DFT results

beta-Ga2O3 (C2/m), v_{Ga}–F_{O} center, charge +1, spin 3/2, on the Ga site with 4 O at a mean 1.84 Å and the O site with 3 Ga at a mean 1.91 Å, about Cs symmetry, nucleus: Ga with 6 O at 1.93 to 2.07 Å, 1.99 Å from the atom with the most spin, mean of 2 alike / PBEsol on HSE06 geometries (remark: the ground state is unsure; the isotropic part lacks core polarization) / isotropic ⁶⁹Ga hyperfine coupling a -26.2 MHz / axial ⁶⁹Ga hyperfine coupling b (A∥ = a + 2b) -0.21 MHz
GaN, P_{N}, charge +1, spin 1/2, about C1 symmetry, nucleus: Ga with 3 N at 1.93 Å and 1 P at 2.23 Å, 2.23 Å from the atom with the most spin / DD-PBE0 on HSE06 geometries (remark: the isotropic part lacks core polarization) / isotropic ⁶⁹Ga hyperfine coupling a -43.9 MHz / axial ⁶⁹Ga hyperfine coupling b (A∥ = a + 2b) -1.59 MHz